Calculated properties

Q: What does DFT-r2SCAN give for the (30-32) facet of FeNiP (P-62m)?
A: The work function is 4.5 eV.